First-principles data

Crystal	Space group	System	Functional	Remark	Result
ordered BiBr₁.₅I₁.₅	-	freestanding sheet, +4.8% uniaxial strain in its plane, at right angles to a shortest lattice vector	HSE06@PBE	doubtful	conduction band minimum below the vacuum level 3.97 eV
CuZr	Pm-3m	-0.8% uniaxial strain along [110]	EAM (force field)	-	volume per atom 16.7 Å³ per atom
SnSSe	-	sheet	hybrid DFT (HSE06)	doubtful	VBM depth below vacuum 6.63 eV
Pd₃Nb₂Se₈	Pbam	+2% biaxial strain in the (001) plane, other dimensions held	HSE06@PBE	-	computed lowest direct bandgap 1.243 eV